Task: estimate the r²SCAN+rVV10 result for an S atom (in C2H5S; bonded to C, and to Si of the surface) of reacted EtSH (split into C2H5S (on Si) and H (on C)) on bare 4H-SiC(11-20) (coverage 0.93 per nm²) (remark: other products may be lower).
Answer: S–C bond length 1.83 angstrom, S(adsorbate)-Si(surface) bond distance 2.15 angstrom and height h above the top non-H atom of the adsorbate-free slab 1.9 angstrom